Computed values

| Compound | Space group | System | Theory | Remark | Calculated Eg [eV] | expt. |
|---|---|---|---|---|---|---|
| MoF6 (molybdenum hexafluoride) | R-3 | - | HSE06+D3(BJ) | - | 6.17 | - |
| HfTiZr4Si4 | P4/m | (001) plane strained biaxially by -2% | r²SCAN+SOC | - | 0.00 | - |
| ZrSn2Te6 | P-31c | - | HSE06+D3(BJ) | - | 0.00 | - |
| Rb2SiSb2 | Ibam | - | BEEF-vdW | - | 0.64 | - |
| stannite copper zinc silicon sulfide | I-42m | (110) plane strained biaxially by +0.8% | revTPSS | - | 1.32 | unstrained Cu2ZnSiS4 (α, orthorhombic): band gap 3.25 eV |
| C7H5NS5 | P-1 | uniaxially strained by -1.5% along [100] | HISS | - | 1.93 | - |
| C18H10Cl2O2Se2 | P-1 | P = 1 GPa | DD-RSH-CAM | - | 2.55 | - |
| GeSe (germanium selenide) | P6_3/mmc | P = 2 GPa | HSE12 | - | 0.00 | GeSe (Pnma) at ambient pressure: band gap 1.08 eV (indirect) |
| ScN (scandium nitride) | P4_2/mnm | - | DFT-HSE06 | - | 3.22 | ScN (Fm-3m): band gap 0.9 eV |
| SrZrTeO6 | P312 | - | TASK | - | 4.41 | - |
| C10H8Cl2AgI2N2 | P-1 | -3.6% biaxial strain in the (001) plane | DFT (LDA) | - | 0.00 | - |
| VNbCN | C2/m | - | DFT-PBEsol | - | 0.00 | - |
| Ca5Ga2P4 | Cmce | at 2 GPa | DFT-HSE06 | - | 0.00 | - |
| CO2 (carbon dioxide) | Pbcn | - | HSE06+D3 | - | 8.33 | - |
| MnH2 (manganese dihydride) | I4/mmm | P = 15 GPa | PBEsol+DMFT | not the ground state | 0.00 | - |
| TaPtS2Se2 | P2/m | P = 8 GPa | r²SCAN+D3(BJ) | - | 0.00 | - |
| PbSe | Pm-3m | at 4 GPa | DFT-HSE06 | - | 0.00 | PbSe (halite, Fm-3m) at ambient pressure: band gap 0.27 eV |
| IrAuCu4 | Pmmm | - | DFT-HSE06 | - | 0.00 | - |
| ordered Si0.125Ge0.875 | P-4m2 | uniaxial strain ∥ [001]: +3%, transverse dimensions constant | DFT-HSE06 | - | 0.58 | - |
| chalcopyrite zinc silicon arsenide | - | uniaxially strained by +3.6% along [001] | B3LYP | - | 2.14 | unstrained ZnSiAs2 (chalcopyrite, I-42d): band gap 1.7 eV (300 K, direct) |
| Ta8Sb | I4/mmm | - | r²SCAN+SOC | - | 0.00 | - |
| Cs2NaNF6 | Fm-3m | P = 9 GPa | DFT-HSE06 | - | 4.31 | - |
| Mg6SnSiO2 | P4/mmm | - | DFT-HSE06 | - | 0.00 | - |
| La3Cu2Ga2 | C2/m | - | r²SCAN+SOC | - | 0.00 | - |
| Hg3Zn5S5Se3 | P3m1 | +0.5% biaxial strain in the (0001) plane | DFT-r2SCAN | - | 0.20 | - |
| Y4GeBiSe2 | Imma | (001) plane strained biaxially by -2% | DFT-PBEsol | - | 0.00 | - |
| RbNaLiNiO2 | I-4m2 | - | PBEsol+DMFT | - | 2.35 | - |
| InAl2P3 | C2/m | at 1 GPa | DFT-r2SCAN | - | 0.77 | - |
| ordered Zr0.5Ti1.5B | P-1 | - | DFT-r2SCAN | - | 0.00 | - |
| Ag7Zr6F31 | R-3 | +0.5% uniaxial strain along [11-20] | DFT-HSE06 | - | 4.90 | - |
| SrH4O2Br2 | C2/m | - | DFT-HSE06 | - | 6.13 | - |
| CrTi2NbN4 | I-4m2 | - | TM | - | 0.00 | - |